Simulation summary

| formula | system | theory | shortest adsorbate–surface In–N distance [angstrom] | shortest adsorbate–surface C–Si distance [angstrom] |
|---|---|---|---|---|
| InMe3 adsorbed on bare β-Si3N4(10-10) | coverage 0.76 per nm², reacted: split into InCH3 (on N) and 2 × CH3 (on Si), 2 In-C bonds opened | r²SCAN+rVV10 | 2.09 | 1.85 |